Computed values

Formula, Symmetry, System, Functional, Remark, Result, experiment
La₂PtZn₃Ga₄, P4̄m2, "neutral native Ga interstitial, 30-atom cell, from the pure elements", PET-MAD-S 1.6 (machine-learned potential), -, E_f 1.44 eV, -
BaLa₂RuO₆, R3̄, -, r²SCAN+D3(BJ)-ATM, doubtful, calculated max. energy gap near EF 1.205 eV, -
CsH₂SI, P2₁/m, "Se replacing I, 1 in 6", MS0, -, total spin magnetic moment of the cell 0.999 Bohr magnetons; maximum local spin moment 0.518 Bohr magnetons, -
HgSn₃SbP, P2₁/m, "(010) facet, 4.0 Å film", GAM, doubtful: it includes the strain energy of another functional's geometry, E_surf 0.10 J m⁻², -
IrSn₂, Fm3̄m, "In replacing Sn, 1 in 16", optB88-vdW, doubtful: it includes the strain energy of another functional's geometry, substitution energy 0.02 eV, -
Hf₃Zr₂CN₄, R3m, -, HSE06, -, density of states within about 0.4 eV of the Fermi energy 0.238 states/eV per atom, -
Ag₂TeS₂Se, Cmc2₁, "(010) facet, 4.2 Å film", MS1, -, valence band maximum below the vacuum level 5.12 eV, -
Ti₂Ni₅Pd, I4/mmm, -, r2SCAN, -, mass per unit volume 8.541 g/cc; mean NN distance 2.569 Å; a 5.161 Å; cell length c 7.236 Å; mean nearest-neighbour (NN) distance of palladium for a coordination number of 12 2.573 Å; mean nearest-neighbour (NN) distance of nickel for a coordination number of 12 2.573 Å, -
ZrSnSSe₃, Pm, "isolated sheet, 1 layer", SevenNet-0+D3(BJ) (machine-learned potential), -, E_form -0.83 eV/atom, -
AlB2-type tantalum diboride, P6/mmm, "(101̄1) facet, 4.1 Å film", r²SCAN+SOC, -, vacuum work function 4.69 eV, TaB2 (P6/mmm): work function = 4.09 eV (298 K)
ScZrSi, P4/nmm, "neutral Zr-on-Sc antisite, 24-atom cell, from the pure elements", PBEsol, -, E_f -0.01 eV, -
Na₂LaO₆I, R3̄, "N replacing O, 1 in 18", SevenNet-l3i5 (machine-learned potential), -, substitution energy 4.58 eV, -
Mg₂Pd₄AuBi, R3̄m, -, r²SCAN+SOC, -, density of states within about 0.2 eV of the Fermi energy 0.365 states/eV per atom, -
strontium phosphide, P3̄m1, -, HISS+SOC, -, calculated direct band gap 2.097 eV, -
Ti₃B₄, C2/m, "Cd replacing Ti (7-fold site), 1 in 15", r²SCAN-L, doubtful: it includes the strain energy of another functional's geometry, substitution energy 3.87 eV, -
Ta₄AuC₃, P6₃/mmc, "B replacing C (site 2 of 2), 16.7% B", r²SCAN+D3(BJ)-ATM+SOC, -, density of states within about 0.4 eV of the Fermi energy 0.378 states/eV per atom, -